Q: What does DFT-PBEsol give for P on a lattice site complexed with S on a lattice site (PGe–SGe) in Ge (at the experimental lattice parameters, charge state +1, C_3v symmetry)?
A: The average P–Ge bond length (3 bonds of the defect P, 64-site supercell, single k-point) is 2.351 angstrom and the average S–Ge bond length (3 bonds of the defect S, 64-site supercell, single k-point) is 2.393 angstrom.